Simulation summary

Calculations on an N atom (bonded to 2 C and Hf, and to Mo of the surface) of intact adsorbed Hf(NMe2)4 on Mo(110) slab with a p(2×1) array of O adatoms in threefold-coordinated hollows (½ monolayer) (θ = 0.89 nm⁻²) with r²SCAN ΔSCF on r²SCAN+rVV10 geometries (remark: its lab check passed, but had no case like this; partly dissociated, with a bond stretched by over 18%; at best metastable, as a reacted form is lower) yield a N 1s binding energy (referenced to the Fermi level, calibrated to one measured line) of 398.19 eV.
With CCSD(T)//ωB97X-D3(BJ), we obtain for the gas-phase dissociation PtMe3(OH) → PtMe2(OH) + CH3 (remark: not checked against measurements) a BDE at 0 K of 2.21 eV.
With r²SCAN+rVV10 with HSE06 band edges + a hydrogenic model with r²SCAN's band mass, we obtain for Si_Cd in wurtzite CdS an E(2+/1+) - E_VBM of 2.11 eV, an E_CBM - E(2+/1+) of 0.12 eV, an E(1+/0) - E_VBM of 2.20 eV and an E_CBM - E(1+/0) of 0.03 eV.
Calculations on an isolated neutral P–Tl atom pair (lowest of the calculated electronic states) with scalar-relativistic r²SCAN yield a HOMO eigenvalue at an interatomic distance of 0.25 Å of -2.63 eV, a HOMO eigenvalue at an interatomic distance of 0.3 Å of -3.55 eV, a HOMO eigenvalue at an interatomic distance of 0.35 Å of -3.19 eV, a HOMO eigenvalue at an interatomic distance of 0.4 Å of -1.64 eV, a HOMO eigenvalue at an interatomic distance of 0.45 Å of -2.39 eV and a HOMO eigenvalue at an interatomic distance of 0.5 Å of -2.40 eV.
Calculations on an O vacancy plus added NH near the interface between amorphous HfO₂ and the amorphous In₂O₃ beneath it (1.0 Å from interface 1 on the amorphous HfO₂ side) with hybrid DFT (HSE06) (remark: one site in one model; the passivant doesn't stay bonded at the defect) yield a total spin magnetic moment (q = +1) of 1 Bohr magnetons and a largest Hirshfeld atomic magnetic moment, on N, in charge state +1 of 0.71 Bohr magnetons.
With BEEF-vdW on rev-vdW-DF2 geometries, we obtain for an ordered monolayer of the phosphonic acid C11H25O3P (R-PO(OH)2 → RPO3H* + ½ H2, R = undecyl) on clean Co(0001) (molecules packed at 4.76 per nm², 1 to a cell) (remark: not checked against measurements; uncertain by about 0.2 μB) an adsorption-induced change in the spin magnetic moment of the ferromagnetic slab of 0.0 μB per molecule.
Calculations on the gas-phase reaction Ta(CH2Ph)Cl4 → TaCl4 + CH2Ph with a collision-limit estimate on r²SCAN-D4//PBE0-D3(BJ) (remark: not checked against measurements) yield a log10 of the upper-bound first-order rate constant (s⁻¹) in the high-pressure limit at 200 °C of 0.8, a log10 of the upper-bound first-order rate constant (s⁻¹) in the high-pressure limit at 300 °C of 4.2 and a log10 of the upper-bound first-order rate constant (s⁻¹) in the high-pressure limit at 400 °C of 6.5.
Calculations on Ta_Ge in Ge (total magnetization (μB): 1 for q = 0, 2 for q = -1) with DD-r²SCAN + one-dimensional multiphonon theory with HSE06 coupling (remark: from an extrapolated curve; other routes probably dominate; such values missed their lab check badly, and real capture can be far faster) yield a hole capture cross-section σ_p at 300 K via direct multiphonon emission, defect charge q = -1 before capture of 2.7e-23 cm².
With HSE06 + Boltzmann transport with a constant mean free path, we obtain for LuNiGe₃ [Cmmm] (DFT-r2SCAN optimised structure, c_0 < a_0 < b_0) (remark: the same calculation in r2SCAN missed its lab check; a component's sign depends on the scattering that is assumed; so anisotropic that a polycrystal's value can lie far from the mean) an ordinary Hall coefficient R_0 at 295 K in a weak field parallel to a (negative for electron-like carriers) of -0.681 ×10⁻¹⁰ m³/C, a low-field ordinary Hall constant at 295 K for a field applied along the b direction (positive if hole-like) of 4.66 ×10⁻¹⁰ m³/C, a weak-field ordinary Hall constant at 295 K for a c-axis field (positive if hole-like) of -2.70 ×10⁻¹⁰ m³/C and a direction-averaged ordinary low-field Hall coefficient R_H at 295 K (negative for electrons) of 0.426 ×10⁻¹⁰ m³/C.
With CCSD(T)//ωB97X-D3(BJ), we obtain for the gas-phase ion-pair formation e⁻ + InF(OH)2 → InF(OH)⁺ + OH⁻ + e⁻ (remark: not checked against measurements) a thermochemical threshold at 0 K of 10.11 eV.
Calculations on Ga_N in GaN (charge +3, spin 1/2, about Cs symmetry, nucleus: Ga with 3 N at 1.85 to 1.99 Å and 1 Ga at 2.39 Å, 2.39 Å from the atom with the most spin, mean of 2 alike) with r²SCAN on HSE06 geometries (remark: this charge is never the stable one) yield a nuclear quadrupole coupling constant (NQCC) of gallium-69 of 72.1 MHz and an integrated spin magnetization in the atom's Voronoi volume of 0.059 electrons.
With LAK on r²SCAN geometries, we obtain for an In atom (bonded to 5 O; 3.99 Å from the defect) at interstitial H (charge -1; as a hydroxyl; nearest metals Zn at 2.2 Å, In at 2.6 Å, Zn at 2.9 Å, In at 3.1 Å and In at 3.1 Å) in amorphous In-Zn oxide (In:Zn = 2:1) (remark: such values missed their lab check, which had only other elements; a learned potential made the glass; the structure isn't a minimum in HSE06; it may ionize in a larger cell; metals trap two of the electrons, and in HSE06 such forms are almost never as stable as charge +1; includes a lasting rearrangement of the glass) a ¹¹⁵In NQCC (C_Q) of 182 MHz.